Simulation summary

| Formula | Space group | System | Theory | Remark | net magnetic moment μ [μB/atom] |
|---|---|---|---|---|---|
| PdNi6 | R-3m | - | DFT (LDA) | - | 0.58 |
| intermetallic Mn₆WFe | Amm2 | - | DFT-PBEsol | doubtful | 0.81 |
| vanadium niobium oxide VNbO₄ | I4₁/a | (001)-oriented surface, 10.1 Å thick | DFT-r2SCAN | - | 0.33 |
| intermetallic DyAl₃ | - | thin (111)-oriented layer, thickness ~7 Å, Li replacing the outermost Dy atoms | DFT-r2SCAN | doubtful | 0.38 |
| intermetallic MnZn | Pm3̄m | - | rSCAN | - | 1.92 |
| iron rhodium sulfide FeRhS₄ | P2₁/c | (010)-oriented surface, 11.0 Å thick | DFT-PBEsol | - | 0.05 |
| copper niobate | - | thin (100)-oriented layer, roughly 11 angstroms thick, using the ordered phase's crystallographic axes, outermost oxygen atoms replaced by selenium | N12 | - | 0.02 |
| manganese nickel gold nitride Mn₄NiAuN₂ | P6̄m2 | - | DFT-PBEsol | - | 1.26 |